Calculated properties

Within GGA-PBE, SrNiSi2O6 (C2/c, #15) (remark: doubtful) is found to have a hole mass (harmonic mean over directions) of 8.361 m_e.
Within GGA-PBE, PdNi3 (Cmmm) (-1% uniaxial strain along [001]) is found to have a density of states within about 0.2 eV of the Fermi level of 1.672 states/eV per atom, a spin polarisation near the Fermi level of -79.97 %, a largest spin moment on one atom of 0.748 μB, an energy relative to the unstrained cell of 0.874 meV/atom and a uniaxial stress, positive in tension of -2.194 GPa.
Within PET-OMAD-S (machine-learned potential), MgCd2Se2Te (P3m1, #156) is found to have a volume of 30 Å³/atom.
Within LDA, Fe2SiO4 (Fmm2, #42) is found to have a net magnetic moment of 0.0 μB/atom.
AgTaO3 (R-3c, #167) was studied in MACE-MPA-0 (machine-learned potential), where its highest zone-centre vibration of the computed cell equals 886.8 cm⁻¹.
Within PET-OMAD-S (machine-learned potential), W3Mo5N8 (P-3m1) (-3% biaxial strain in the (0001) plane) is found to have an energy relative to the unstrained cell of 37.50 meV/atom and a mean in-plane stress, positive in tension of -21.53 GPa.
Within GW (G₀W₀@PBE), B3 AlSb (-3.6% (001) biaxial strain) is found to have a calculated band gap of 1.4 eV. In the lab, unstrained AlSb (zincblende, F-43m) shows a band gap of 1.58 eV (300 K).
Mn3Cu2O5 (R-3m, #166) was studied in GGA-PBE, where its density of states within about 0.2 eV of the Fermi level equals 0.412 states/eV per atom, its spin polarisation near the Fermi level equals 98.79 % and its largest spin moment on one atom equals 3.781 μB.